PtPd5 [C2/m] by DFT (LDA) => density of states within about 0.2 eV of the Fermi level 2.174 states/eV per atom
Mg2InSbN4 [Pmn2_1], gallium at the magnesium position, 1 out of 16 by hybrid DFT (HSE06) => computed widest gap near the Fermi level 2.101 eV, computed gap between filled and empty levels 0.000 eV